First-principles data

one Zr atom on a perfect, vacancy-free 1T-SnS2 ML sheet (freestanding) | r2SCAN+rVV10 (remark: not checked against measurements; a trap on the path costs more to leave; assumes that the spin changes freely) | ΔE‡ for passage through the sheet, relative to the landing site: 1.54 eV
one Nb atom on free-standing monolayer 1T-ZrS2 with one S vacancy in the upper face | HSE06+rVV10 on r2SCAN+rVV10 geometries (remark: not checked against measurements) | crossing barrier from the upper face to the lower face, with the landed adatom as initial state: 1.47 eV | bottom-to-top penetration barrier (Eb) from the as-landed adsorbed state: 2.27 eV
one Sb atom on suspended single-layer 1H-MoSe2 with two adjacent Se2 double vacancies, each an empty column | rev-vdW-DF2 on r2SCAN+rVV10 geometries (remark: not checked against measurements; leaving the opening costs more) | ΔE‡ for passage through the sheet, relative to the landing site: 1.43 eV
one Hf atom on free-standing pristine monolayer GaSe | RPBE on r2SCAN+rVV10 geometries (remark: not checked against measurements; a trap on the path costs more to leave; the highest hop lies on one face, not in the crossing; assumes that the spin changes freely) | ΔE‡ for passage through the sheet, relative to the landing site: 0.14 eV
single Cu atom on freestanding 1T-HfS2 monolayer with two S vacancies at nearest sites on opposite faces | HSE06+rVV10 on r2SCAN+rVV10 geometries (remark: not checked against measurements) | ΔE‡ for passage through the sheet, relative to the landing site: 1.01 eV
lone cesium adatom on suspended monolayer graphene with a subnanometre one-ring pore (six C atoms removed) whose 6 edge atoms are each capped by one fluorine atom | RPBE on r2SCAN+rVV10 geometries (remark: not checked against measurements) | ΔE‡ for passage through the sheet, relative to the landing site: 3.15 eV
individual Li atom on a free-standing 1H-MoS2 membrane with a defect cut from its upper face by removing one Mo and three S atoms bonded to it | RPBE on r2SCAN+rVV10 geometries (remark: not checked against measurements; leaving the opening costs more) | crossing barrier from the upper face to the lower face, with the landed adatom as initial state: 0.16 eV | bottom-to-top penetration barrier (Eb) from the as-landed adsorbed state: 0.20 eV
lone manganese adatom on suspended monolayer graphene with a subnanometre one-ring pore (six C atoms removed) whose 6 edge atoms are each capped by one hydrogen atom | rev-vdW-DF2 on r2SCAN+rVV10 geometries (remark: not checked against measurements; assumes that the spin changes freely) | ΔE‡ for passage through the sheet, relative to the landing site: 1.10 eV
individual Ag atom on a free-standing 1H-MoSe2 membrane with a defect cut from its upper face by removing one Mo and three Se atoms bonded to it | rev-vdW-DF2 on r2SCAN+rVV10 geometries (remark: not checked against measurements; leaving the opening costs more) | crossing barrier from the upper face to the lower face, with the landed adatom as initial state: 0.23 eV | bottom-to-top penetration barrier (Eb) from the as-landed adsorbed state: 0.13 eV | energy barrier for passing through the monolayer from its lowest-energy site: 0.24 eV
single Mn atom on freestanding 1T-PtSe2 monolayer with two Se vacancies at nearest sites on opposite faces | rev-vdW-DF2 on r2SCAN+rVV10 geometries (remark: not checked against measurements; leaving the opening costs more) | ΔE‡ for passage through the sheet, relative to the landing site: 0.65 eV
one Ni atom on free-standing monolayer 1H-WSe2 with one W vacancy | HSE06+rVV10 on r2SCAN+rVV10 geometries (remark: not checked against measurements; the saddle is unconfirmed; assumes that the spin changes freely; leaving the opening costs more) | crossing barrier from the upper face to the lower face, with the landed adatom as initial state: 0.30 eV | bottom-to-top penetration barrier (Eb) from the as-landed adsorbed state: 0.30 eV
single W atom on Se-deficient freestanding monolayer 1H-MoSe2, one Se atom removed from the top surface | RPBE on r2SCAN+rVV10 geometries (remark: not checked against measurements; assumes that the spin changes freely) | crossing barrier from the upper face to the lower face, with the landed adatom as initial state: 3.69 eV | bottom-to-top penetration barrier (Eb) from the as-landed adsorbed state: 2.54 eV
lone Sr atom on free-standing graphene with a triangular tetravacancy (central C and its three neighbours missing) singly H-terminated at its 6 rim sites | HSE06+rVV10 on r2SCAN+rVV10 geometries (remark: not checked against measurements; leaving the opening costs more) | ΔE‡ for passage through the sheet, relative to the landing site: 0.89 eV
single Co adatom on free-standing pristine monolayer 1H-WSe2 under 4% biaxial tensile strain | RPBE on r2SCAN+rVV10 geometries (remark: not checked against measurements; a trap on the path costs more to leave) | ΔE‡ for passage through the sheet, relative to the landing site: 0.42 eV
single Co atom on suspended single-layer 1T-PtS2 with one V_S in the top face | HSE06+rVV10 on r2SCAN+rVV10 geometries (remark: not checked against measurements; assumes that the spin changes freely) | crossing barrier from the upper face to the lower face, with the landed adatom as initial state: 2.25 eV | bottom-to-top penetration barrier (Eb) from the as-landed adsorbed state: 1.93 eV
one Ni atom on free-standing monolayer 1H-MoSe2 with one Mo vacancy | RPBE on r2SCAN+rVV10 geometries (remark: not checked against measurements; leaving the opening costs more) | ΔE‡ for passage through the sheet, relative to the landing site: 0.16 eV